Simulation summary

RPBE on rescaled r2SCAN geometries run on Cu (space group Fm-3m), Zn-N pair (Zn on Cu's site and interstitial N), 108-site supercell, 1.99 Å apart, sharing 4 host neighbours, N beside 5 Cu (remark: not checked against measurements) finished: E_bind (> 0 attractive, < 0 repulsive) = -0.065 eV